DFT results

According to r2SCAN+rVV10 with HSE06 band edges, AlGaAs2 (100) [zincblende (110)] on a digallium pentatelluride (121) substrate has a valence band offset of the film with respect to the substrate of -0.0702 eV and a conduction band offset of the film with respect to the substrate of 0.185 eV. At the r2SCAN+rVV10 level, nickel disilicide (111) on tungsten diselenide (0001) (remark: this method failed a lab check: work of separation) shows a work of separation W_sep of 0.378 J m-2. At the r2SCAN+rVV10 with HSE06 band edges level, AgCu2PS4 (010) covered by indium (101) (remark: this method failed a lab check: a barrier's change between two metals on one substrate) shows a barrier height Φ_Bn of 1.10 eV and a barrier height Φ_Bp of 1.40 eV. According to r2SCAN+rVV10 with HSE06 band edges, Ga4GeO8 (20-1) covered by ruthenium aluminide (100) (remark: this method failed a lab check: a barrier's change between two metals on one substrate) has a barrier height Φ_Bn of 1.09 eV and a barrier height Φ_Bp of 3.15 eV. At the r2SCAN+rVV10 level, LaMg3 (110) on trinickel boride (011) shows a work of separation W_sep of 3.57 J m-2, a minimum distance across the interface d_min of 2.38 Å and a work function of the film minus that of the substrate of -1.32 eV. According to r2SCAN+rVV10, pentatungsten trisilicide (110) on Bi2Al4O9 (100), lattice match 2 has a minimum distance across the interface d_min of 1.73 Å and an interfacial dipole energy of 2.09 eV. At the r2SCAN+rVV10 level, Pt2Ge (10-11) on LaZn5 (11-21) shows a work of separation W_sep of 3.50 J m-2, a minimum distance across the interface d_min of 2.50 Å and a work function of the film minus that of the substrate of 1.44 eV. At the r2SCAN+rVV10 level, P63/mcm Ti5Si3(10-10) on P4/nmm Ba2OTe(001) shows a minimum distance across the interface d_min of 2.85 Å and an interfacial dipole energy of 1.72 eV. According to r2SCAN+rVV10 with HSE06 band edges, indium phosphide (100) covered by LaPt2 (100) (remark: this method failed a lab check: a barrier's change between two metals on one substrate) has a barrier height Φ_Bn of 0.296 eV and a barrier height Φ_Bp of 1.09 eV. At the r2SCAN+rVV10 with HSE06 band edges level, Cu2HgSiTe4 (001) covered by tantalum nitride (10-10) [P-6m2] (remark: this method failed a lab check: a barrier's change between two metals on one substrate) shows a barrier height Φ_Bn of 0.624 eV and a barrier height Φ_Bp of 0.0695 eV. According to r2SCAN+rVV10 with HSE06 band edges, P21/m Zn3Mo2O9(001) on Pnma GeSe(100) has a valence band offset of the film with respect to the substrate of -2.42 eV and a conduction band offset of the film with respect to the substrate of 0.657 eV. According to r2SCAN+rVV10, palladium diarsenide (100) on nickel monosilicide (111) has a work of separation W_sep of 2.20 J m-2, a minimum distance across the interface d_min of 2.21 Å and a work function of the film minus that of the substrate of 0.359 eV. According to r2SCAN+rVV10, Im-3m W(110) on Imma BaAg2(112) has a work of separation W_sep of 2.33 J m-2, a minimum distance across the interface d_min of 2.72 Å and a work function of the film minus that of the substrate of 2.21 eV. According to r2SCAN+rVV10, SrGa4 (101) on Ta3AlC2 (0001) has a work of separation W_sep of 3.54 J m-2, a minimum distance across the interface d_min of 2.57 Å and a work function of the film minus that of the substrate of -0.787 eV. According to r2SCAN+rVV10, Fm-3m ScS(100) on Fm-3m Al(100) has a work of separation W_sep of 1.12 J m-2, a minimum distance across the interface d_min of 2.82 Å and a work function of the film minus that of the substrate of -1.47 eV. According to r2SCAN+rVV10, tantalum pentoxide (100) on RbErS2 (10-14) has a work of separation W_sep of 0.691 J m-2, a minimum distance across the interface d_min of 2.34 Å and an interfacial dipole energy of 1.03 eV. According to r2SCAN+rVV10, magnesium germanium arsenide (001) on RbLaO2 (10-14) has a work of separation W_sep of 0.516 J m-2, a minimum distance across the interface d_min of 1.86 Å and an interfacial dipole energy of 2.39 eV. At the r2SCAN+rVV10 with HSE06 band edges level, zinc tungstate (010) covered by Ti6O (10-10) (remark: this method failed a lab check: a barrier's change between two metals on one substrate) shows a barrier height Φ_Bn of 0.341 eV and a barrier height Φ_Bp of 4.01 eV. According to r2SCAN, ZrNi2Si3 (I4/mmm) has a negative of the reaction energy with solid Cu of 0.19 eV per Cu atom and a first-step mass gain due to Cu uptake of 10.8 %. At the r2SCAN+rVV10 level, Pm-3m Ti3InN(100) on Pm-3m TbHg(100) shows a work of separation W_sep of 2.58 J m-2, a minimum distance across the interface d_min of 2.41 Å and a work function of the film minus that of the substrate of 0.203 eV. According to r2SCAN+rVV10 with HSE06 band edges, the PtSSe/platinum ditelluride vdW heterojunction has a conduction band offset of the top layer with respect to the bottom layer of 0.0646 eV. According to r2SCAN+rVV10, Fm-3m NbN(100) on I4/mmm Sr4As2O(001) has a minimum distance across the interface d_min of 2.60 Å and an interfacial dipole energy of 0.820 eV. According to r2SCAN+rVV10, Im-3m Li(100) on Pm-3m TbZn(100), fit 3 has a work of separation W_sep of 1.93 J m-2, a minimum distance across the interface d_min of 2.84 Å and a work function of the film minus that of the substrate of -1.33 eV. According to r2SCAN+rVV10, P-3m1 CaZn2As2(0001) on P63/mmc GaS(0001) has a work of separation W_sep of 0.284 J m-2, a minimum distance across the interface d_min of 2.99 Å and an interfacial dipole energy of 0.351 eV.